Computed values

BaGa2NiRh in I-4m2 by HSE06 -> density of states within about 0.2 eV of the Fermi level 0.325 states/eV per atom
Zr$_2$MoAu in #123 by OFR2 -> density of states within about 0.2 eV of the Fermi level 0.785 states/eV per atom, mean Fermi velocity 3.967 10⁵ m/s
CrHfWN$_3$ in #156 by TM -> density of states within about 0.2 eV of the Fermi level 0.466 states/eV per atom
Sr$_2$AgZn in #38 by TPSS -> density of states within about 0.2 eV of the Fermi level 0.675 states/eV per atom, mean Fermi velocity 4.310 10⁵ m/s
trigonal BaSi2 in P-3m1, +0.75% biaxial strain in the (10-10) plane by PBEsol -> density of states within about 0.2 eV of the Fermi level 0.374 states/eV per atom, mean Fermi velocity 5.883 10⁵ m/s, energy relative to the unstrained cell 1.000 meV/atom, mean in-plane stress, positive in tension 0.737 GPa
LuRu$_2$B$_2$ in #139 by PBEsol+U -> density of states within about 0.2 eV of the Fermi level 0.622 states/eV per atom
gamma''-NbNi3 in I4/mmm, -1% uniaxial strain along [001] by r2SCAN+rVV10 -> density of states within about 0.2 eV of the Fermi level 0.395 states/eV per atom, mean Fermi velocity 4.238 10⁵ m/s, energy relative to the unstrained cell 0.843 meV/atom, uniaxial stress, positive in tension -2.174 GPa
TaTiCo$_6$ in #123 by r2SCAN+rVV10 (remark: doubtful: the average over energy may be far from the value at the Fermi level itself, and can even change the other way) -> density of states within about 0.2 eV of the Fermi level 0.808 states/eV per atom
Hf$_2$Ge in #140, +1% axial strain along [110] at fixed cross-section by optB88-vdW -> density of states within about 0.2 eV of the Fermi level 0.350 states/eV per atom, energy relative to the unstrained cell 1.454 meV/atom, uniaxial stress, positive in tension 2.317 GPa
Au2Zn in Cmc21 by HSE06 -> density of states within about 0.2 eV of the Fermi level 0.230 states/eV per atom
aluminium phosphide in #187 by LDA -> density of states within about 0.2 eV of the Fermi level 0.317 states/eV per atom, mean Fermi velocity 11.38 10⁵ m/s, energy relative to the zinc blende structure 423.8 meV/atom
MoPt in Pmma, -2.4% biaxial strain in the (010) plane by r2SCAN+SOC -> density of states within about 0.2 eV of the Fermi level 0.701 states/eV per atom, mean Fermi velocity 3.574 10⁵ m/s, energy relative to the unstrained cell 34.39 meV/atom, mean in-plane stress, positive in tension -15.05 GPa
TiPdAu in #107 by MS0 -> density of states within about 0.2 eV of the Fermi level 0.401 states/eV per atom, mean Fermi velocity 4.429 10⁵ m/s
AgZrPd$_2$ in #123 by LDA+SOC -> density of states within about 0.2 eV of the Fermi level 0.370 states/eV per atom, mean Fermi velocity 5.409 10⁵ m/s
Zr$_2$VAl$_3$ in #166, +2.4% axial strain along [0001] at fixed cross-section by r2SCAN -> density of states within about 0.2 eV of the Fermi level 0.731 states/eV per atom, spin polarisation near the Fermi level 2.41 %, largest spin moment on one atom 1.508 μB, energy relative to the unstrained cell 7.061 meV/atom, uniaxial stress, positive in tension 5.158 GPa
LaTiN$_2$ in #123, constrained to the LaMoN$_2$ lattice by r2SCAN+SOC -> density of states within about 0.2 eV of the Fermi level 0.370 states/eV per atom, mean Fermi velocity 3.331 10⁵ m/s
CaLaPrZn in #139 by PBEsol+SOC -> density of states within about 0.2 eV of the Fermi level 2.903 states/eV per atom, largest spin moment on one atom 2.082 μB, largest orbital moment on one atom, in size 1.664 μB
CdSn$_3$Te$_4$ in #123 by HSE06 -> density of states within about 0.2 eV of the Fermi level 0.113 states/eV per atom, shear modulus (Hill average) 25.27 GPa, Young's modulus (Hill average) 63.95 GPa, elastic constant C11 76.55 GPa, elastic constant C12 43.52 GPa, elastic constant C13 13.92 GPa
ZrTiPd in #129, +1.6% (001) biaxial strain by rev-vdW-DF2 -> density of states within about 0.2 eV of the Fermi level 0.772 states/eV per atom, energy relative to the unstrained cell 3.107 meV/atom, mean in-plane stress, positive in tension 2.076 GPa
PtAl$_5$ in #164, constrained to the NiAl$_5$ lattice by PBEsol -> density of states within about 0.2 eV of the Fermi level 0.374 states/eV per atom
MgNbPt2 in P4/mmm by HISS -> density of states within about 0.2 eV of the Fermi level 0.248 states/eV per atom, mean Fermi velocity 8.368 10⁵ m/s
tungsten in #223 by mBEEF -> density of states within about 0.2 eV of the Fermi level 0.294 states/eV per atom
V$_6$InSb in #200 by HSEsol+SOC -> density of states within about 0.2 eV of the Fermi level 0.847 states/eV per atom
Ge3S4Te2 in P3m1, on the lattice of Sn3S4Te2 by rVV10 -> density of states within about 0.2 eV of the Fermi level 0.826 states/eV per atom